Calculated properties

Compound & Symmetry & Theory & Result \\
\hline
NbAlB & Cmcm, no. 63 & r2SCAN & heat of formation -0.6 eV atom⁻¹ \\
ordered Hf$_{0.5}$Zr$_{0.5}$Co$_2$ & F-43m, no. 216 & r2SCAN & largest local moment 1.36 μ_B; saturation magnetic polarisation J$_s$ 0.57 T; abs(P(E$_F$)) 21 %; energy of the lowest non-ferromagnetic order relative to the ferromagnetic state 56 meV per magnetic atom \\